bare Si0.5Ge0.5(100) slab with surface dimers buckled in a p(2 × 2) pattern, surface Si atom (bonded to 2 Si and Ge, and to O of the adsorbate; 0.7 Å below the adsorbate-free surface's top heavy atom) beside intact adsorbed HCOOH, adsorbed at a surface density of 0.82 × 10¹⁴ per cm² | PBEsol ΔSCF on r2SCAN+rVV10 geometries (remark: one random arrangement of the alloy) | Si 2p3/2 BE (vs. E_vac of the adsorbate-free surface, one-point calibration to experiment) 105.10 eV | ΔBE(Si 2p3/2) vs. the substrate peak 0.81 eV
adsorbate-free Al (111) facet, Si atom (in Cl3Si; bonded to 3 Cl, and to Al of the surface) of the adsorbed product of the step SiCl4 → SiCl3* + Cl*, adsorbed at a surface density of 0.91 × 10¹⁴ per cm² | r2SCAN ΔSCF on r2SCAN+rVV10 geometries (remark: its lab check passed, but had no case like this; the product may have lower forms) | Si 2p3/2 core-level binding energy relative to E_F (calibrated against one experimental peak) 101.54 eV
clean Si-Co-Si trilayer-terminated CoSi2(111), surface Si atom (bonded to 3 Co and 3 Si, and to O of the adsorbate; 0.1 Å below the adsorbate-free surface's top heavy atom) beside intact adsorbed Co2(CO)8, adsorbed at a surface density of 0.91 × 10¹⁴ per cm² | PBEsol ΔSCF on r2SCAN+rVV10 geometries (remark: its lab check passed, but had no case like this; at best metastable, as a reacted form is lower) | Si 2p3/2 core-level binding energy relative to E_F (calibrated against one experimental peak) 99.86 eV | ΔBE(Si 2p3/2) vs. the substrate peak 0.29 eV
α-cristobalite SiO2(101) with 4.9 single silanols per nm², Si atom (in C8H23OSb2Si2; bonded to 3 C and Sb; one of 2 alike) of the adsorbed product of the step O-Sb(OEt)2* + Sb(SiMe3)3 → O-Sb(OEt)(Sb(SiMe3)2)* + SiMe3(OEt) (earlier: Sb(OEt)3 binds at O-H and loses OEt as EtOH), coverage 0.61 per nm² | HSE06 ΔSCF on r2SCAN+rVV10 geometries (remark: its lab check passed, but had no case like this; the product may have lower forms; less sure, as electrons probably drifted into a level that the hole pulls down) | Si 2p3/2 BE (vs. E_vac of the adsorbate-free surface, one-point calibration to experiment) 105.75 eV | ΔBE(Si 2p3/2) vs. the substrate peak -2.95 eV
bare NiSi(010), in the setting Pnma, whose b is the shortest axis, surface Si atom (bonded to 4 Ni and Si, and to O of the adsorbate; level with the adsorbate-free surface's top heavy atom) beside intact adsorbed Si(OEt)4, coverage 0.44 per nm² | r2SCAN ΔSCF on r2SCAN+rVV10 geometries (remark: its lab check passed, but had no case like this; the thin slab distorts; the surface is metastable, as it has a lower form) | Si 2p3/2 core-level binding energy relative to E_F (calibrated against one experimental peak) 100.10 eV | ΔBE(Si 2p3/2) vs. the substrate peak 0.53 eV | initial-state part of BE(Si 2p3/2) − BE(substrate Si 2p3/2) 0.47 eV | final-state component of the Si 2p3/2 CLS (referenced to the substrate line) 0.06 eV
F/Si(111) (1 ML, one F on each top Si), surface Si atom (bonded to 3 Si, and to Cl of the adsorbate; 1.6 Å below the adsorbate-free surface's top heavy atom) beside reacted ZrCl4 (split into Cl3FZr (with F from the slab, on F) and Cl (on Si)), adsorbed at a surface density of 0.87 × 10¹⁴ per cm² | HSE06 ΔSCF on r2SCAN+rVV10 geometries (remark: its lab check passed, but had no case like this; an idealized termination; other products may be lower) | Si 2p3/2 BE (vs. E_vac of the adsorbate-free surface, one-point calibration to experiment) 106.94 eV | ΔBE(Si 2p3/2) vs. the substrate peak 0.76 eV
adsorbate-free Cu (111) facet, Si atom (in a molecule with no bond to the surface; bonded to C and 3 Cl) of intact adsorbed Si(nPr)Cl3, adsorbed at a surface density of 1.14 × 10¹⁴ per cm² | PBEsol ΔSCF on r2SCAN+rVV10 geometries (remark: its lab check passed, but had no case like this; at best metastable, as a reacted form is lower; a charge-transfer final state, so the main line may lie higher) | Si 2p3/2 core-level binding energy relative to E_F (calibrated against one experimental peak) 102.67 eV
adsorbate-free Pt (111) facet, Si atom (in Cl3Si; bonded to 3 Cl, and to Pt of the surface) of reacted SiHCl3 (split into Cl3Si (on Pt) and H (on Pt)), adsorbed at a surface density of 0.94 × 10¹⁴ per cm² | r2SCAN ΔSCF on r2SCAN+rVV10 geometries (remark: its lab check passed, but had no case like this; other products may be lower) | Si 2p3/2 core-level binding energy relative to E_F (calibrated against one experimental peak) 101.44 eV
hydroxylated α-Al2O3 (0001) facet with bridge-bonded OH at a surface concentration of 15.3/nm², Si atom (in C2H7NSi; bonded to H and N, and to 2 O of the surface) of the adsorbed product of the step O-H* + O-SiH(NMe2)2* → (O)2SiH(NMe2)* + HNMe2 (earlier: SiH(NMe2)3 binds at O-H and loses NMe2 as HNMe2), adsorbed at a surface density of 0.73 × 10¹⁴ per cm² | r2SCAN ΔSCF on r2SCAN+rVV10 geometries (remark: its lab check passed, but had no case like this; the product may have lower forms) | Si 2p3/2 BE (vs. E_vac of the adsorbate-free surface, one-point calibration to experiment) 105.62 eV
bare monoclinic HfO2(001), Si atom (bonded to 3 Cl and Si, and to 2 O of the surface) of intact adsorbed Si2Cl6, coverage 0.95 per nm² | PBEsol ΔSCF on r2SCAN+rVV10 geometries (remark: its lab check passed, but had no case like this; the surface is metastable, as it has a lower form; at best metastable, as a reacted form is lower) | Si 2p3/2 BE (vs. E_vac of the adsorbate-free surface, one-point calibration to experiment) 107.55 eV
bare monoclinic ZrO2(-111), Si atom (bonded to 4 F, and to O of the surface) of intact adsorbed SiF4, coverage 0.75 per nm² | PBEsol ΔSCF on r2SCAN+rVV10 geometries (remark: its lab check passed, but had no case like this; at best metastable, as a reacted form is lower) | Si 2p3/2 BE (vs. E_vac of the adsorbate-free surface, one-point calibration to experiment) 108.38 eV
clean C54 TiSi2(001) surface, surface Si atom (bonded to Si and 4 Ti, and to W of the adsorbate; 0.1 Å below the adsorbate-free surface's top heavy atom; one of 2 alike) beside intact adsorbed WCl5, adsorbed at a surface density of 0.64 × 10¹⁴ per cm² | RPBE ΔSCF on r2SCAN+rVV10 geometries (remark: its lab check passed, but had no case like this; the thin slab distorts; the surface is metastable, as it has a lower form; at best metastable, as a reacted form is lower) | Si 2p3/2 core-level binding energy relative to E_F (calibrated against one experimental peak) 99.25 eV | ΔBE(Si 2p3/2) vs. the substrate peak 0.17 eV
bare cubic TaN(100), distorted, Si atom (in SiH2; bonded to 2 H, and to N of the surface) of reacted SiH3Cl (split into SiH2 (on N and Ta), H (on Ta) and Cl (on Ta)), coverage 0.65 per nm² | RPBE ΔSCF on r2SCAN+rVV10 geometries (remark: its lab check passed, but had no case like this; the thin slab distorts; the surface is metastable, as it has a lower form; the slab is probably too thin, so it may be 0.4 eV off; other products may be lower) | Si 2p3/2 core-level binding energy relative to E_F (calibrated against one experimental peak) 100.53 eV
bare β-Si3N4(0001), surface Si atom (bonded to 3 N, and to C of the adsorbate; 0.2 Å below the adsorbate-free surface's top heavy atom) beside reacted dicobalt hexacarbonyl tert-butylacetylene (split into C12H9Co2O6 (on N and Si) and H (on N)), coverage 0.67 per nm² | HSE06 ΔSCF on r2SCAN+rVV10 geometries (remark: its lab check passed, but had no case like this; the surface is metastable, as it has a lower form; other products may be lower) | Si 2p3/2 BE (vs. E_vac of the adsorbate-free surface, one-point calibration to experiment) 107.27 eV | ΔBE(Si 2p3/2) vs. the substrate peak 0.46 eV
adsorbate-free Ti (0001) facet, Si atom (in C5H14NSi; bonded to N and 3 C) of reacted SiMe3(NMe2) (split into C5H14NSi (on Ti) and H (on Ti)), adsorbed at a surface density of 0.84 × 10¹⁴ per cm² | PBEsol ΔSCF on r2SCAN+rVV10 geometries (remark: its lab check passed, but had no case like this; other products may be lower) | Si 2p3/2 core-level binding energy relative to E_F (calibrated against one experimental peak) 101.30 eV
bare Cu2O(111), Si atom (in C8H21N2Si; bonded to H and 2 N, and to O of the surface) of reacted SiH2(NHtBu)2 (split into C8H21N2Si (on Cu and O) and OH (with O from the slab, with no bond to the surface)), coverage 0.81 per nm² | HSE06 ΔSCF on r2SCAN+rVV10 geometries (remark: its lab check passed, but had no case like this; another termination may be more stable; the surface is metastable, as it has a lower form; includes a rearrangement of the slab; other products may be lower) | Si 2p3/2 BE (vs. E_vac of the adsorbate-free surface, one-point calibration to experiment) 107.09 eV
adsorbate-free Ta (110) facet, Si atom (in H3NSi3; bonded to H, N and Si, and to 3 Ta of the surface; one of 2 alike) of reacted trisilylamine (split into H3NSi3 (on Ta) and 6 × H (on Ta)), adsorbed at a surface density of 0.81 × 10¹⁴ per cm² | r2SCAN ΔSCF on r2SCAN+rVV10 geometries (remark: its lab check passed, but had no case like this; other products may be lower) | Si 2p3/2 core-level binding energy relative to E_F (calibrated against one experimental peak) 99.70 eV
amorphous InGaZnO4 with 6.9 OH per nm², Si atom (in Cl2Si; bonded to 2 Cl, and to 2 O of the surface) of the adsorbed product of the step O-H* + O-SiCl3* → (O)2SiCl2* + HCl (earlier: SiCl4 binds at O-H and loses Cl as HCl), coverage 0.86 per nm² | HSE06 ΔSCF on r2SCAN+rVV10 geometries (remark: its lab check passed, but had no case like this; one small patch, and a learned potential made the glass; the surface is metastable, as it has a lower form; the product may have lower forms) | Si 2p3/2 BE (vs. E_vac of the adsorbate-free surface, one-point calibration to experiment) 107.55 eV